DFT results

## In$_{5}$AlTe$_{3}$Se$_{3}$, sheet
DFT-r2SCAN results
mixing enthalpy ΔH$_{mix}$ with respect to In$_{2}$TeSe and Al$_{2}$TeSe in the same 2D structure: -6.035 meV atom⁻¹